Al<sub>5</sub>Ga<sub>3</sub>N<sub>7</sub>P (P3m1, No. 156); vdW-DF2; energy of formation: -0.96 eV per atom
AuK<sub>3</sub>Cs<sub>2</sub>O<sub>2</sub>Te (P-4m2, No. 115); r²SCAN+D3(BJ)-ATM; energy of formation: -1.18 eV per atom
ZrScN<sub>2</sub> (P4/mmm, No. 123); HSE06 (remark: doubtful: it includes the strain energy of another functional's geometry); energy of formation: -2.05 eV per atom
BiIn<sub>2</sub> (Fm-3m, No. 225); PBEsol; energy of formation: 0.12 eV per atom